Crystal & Symmetry & Method & Remark & Energy relative to the P6422 phase [meV/atom] \\
\hline
VSi2 & Fddd & HSE & doubtful: it includes the strain energy of another functional's geometry & 27.76 \\